DFT results

Crystal & Space group & System & experimental value & Theory & Remark & Result \\
\hline
L10 MnGa & P4/mmm & (110) surface, 11.5 Å film & - & r²SCAN & - & magnetic moment 1.56 μ_B/atom \\
trigonal WAlN2(11-20) surface & No. 156 & 9.0 Å slab & - & GGA-PBE & - & E_vac − EF 3.64 eV \\
trigonal ordered Si0.5Ge0.25Sn0.25 & No. 156 & antimony atom occupying a tin lattice site (site 2 of 2), site fraction 1/8 & - & GGA-PBEsol & doubtful: it includes the strain energy of another functional's geometry & substitution energy E_sub 0.49 eV \\
orthorhombic TiTaAl4 & No. 38 & neutral aluminum monovacancy (site 4 of 4), 36-site supercell, all Δμ = 0 relative to the elemental phases & - & GGA-PBE & - & formation enthalpy 2.05 eV \\
layered hexagonal AlN & No. 194 & - & AlN (wurtzite, P63mc): band gap 6.1 eV (0 K) & PBE+D3(BJ) & - & calculated widest gap in the density of states around EF 3.686 eV; calculated energy of the lowest unoccupied state relative to the highest occupied state 3.686 eV \\
LiF & - & (001) film, about 10 Å thick, with Ag for the outermost Li & - & MS2 & - & electron affinity χ 4.65 eV \\
ilmenite NiTiO3 & R-3 & neutral O vacancy, 40-atom cell & - & GGA-PBEsol & not the ground state & net spin magnetisation per cell 14 Bohr magnetons; maximum atom-resolved spin moment 1.446 Bohr magnetons \\
rhombohedral Sb2Te3 & No. 166 & neutral antimony monovacancy, in the tellurium-rich limit, using a cell of 35 atoms & - & LDA & doubtful: it includes the strain energy of another functional's geometry & formation enthalpy 1.10 eV \\
Ba2ZrSnO6 & Fm-3m & - & - & GGA-PBEsol & - & unit-cell edge length a 8.319 angstrom; crystal density 6.698 g/cm³; avg. NN distance rNN 2.249 angstrom; mean separation ⟨d⟩ between barium and its 12 closest neighbors 2.941 angstrom \\
trigonal ordered Si0.5Ge0.5 & No. 156 & neutral germanium on the silicon site (next to 1 Ge and 3 Si), in the germanium-rich limit, using a cell of 24 atoms & - & PET-OMat-S (machine-learned potential) & - & formation enthalpy 0.02 eV \\
zinc-blende HgSe(110) surface & - & 6.5 Å slab & - & PET-MAD-S 1.6+D3(BJ) (machine-learned potential) & - & surface formation energy 0.35 J/m2 \\
NbC & - & (001) film, about 9 Å thick & - & PW91 & - & E_vac − EF 3.65 eV \\